At the r2SCAN level, the (101) surface of SrCa3Zn2 (P4/mmm) (14.3 Å film) shows a surface energy σ of 0.72 J/m². According to r²SCAN+D3(BJ)-ATM, the (110) surface of MgY2Sc (P4mm) (7.4 Å film) has a surface energy σ of 1.17 J/m². According to PBEsol, the NbWMo2 (100) surface (Immm, no. 71) (9.5 Å film) has a surface energy σ of 3.77 J/m². According to HISS, the Y2ScIn3Se6 (010) surface (C2/m, no. 12) (18.0 Å film) (remark: doubtful: it includes the strain energy of another functional's geometry) has a surface energy σ of 0.65 J/m². At the BEEF-vdW level, the O3-type sodium titanium disulfide (11-20) surface (6.9 Å film) (remark: doubtful: it includes the strain energy of another functional's geometry) shows a surface energy σ of 0.59 J/m². According to PET-OMat-S (machine-learned potential), the SrGeN2 (110) surface (I-42d, no. 122) (4.0 Å film) has a surface energy σ of 0.93 J/m². At the PET-OMat-S (machine-learned potential) level, the CdPbAsP (010) surface (Cc, no. 9) (12.9 Å film) shows a surface energy σ of 0.41 J/m². According to HSE06, the (100) surface of LaIr2GaGe (P4/nmm) (10.5 Å film) (remark: doubtful: it includes the strain energy of another functional's geometry) has a surface energy σ of 1.44 J/m². At the PBEsol level, the V2CoPd (110) surface (P4/mmm, no. 123) (5.5 Å film) shows a surface energy σ of 2.60 J/m². At the BLYP level, the trigonal tellurium (0001) surface (11.9 Å film) (remark: doubtful: it includes the strain energy of another functional's geometry) shows a surface energy σ of 0.03 J/m². At the PBEsol level, the LaCoAl (100) surface (Pbcm, no. 57) (11.1 Å film) shows a surface energy σ of 0.78 J/m². According to r²SCAN+D4, the wurtzite magnesium sulfide (11-20) surface (P6_3mc, no. 186) (18.1 Å film) (remark: doubtful: it includes the strain energy of another functional's geometry) has a surface energy σ of 0.73 J/m².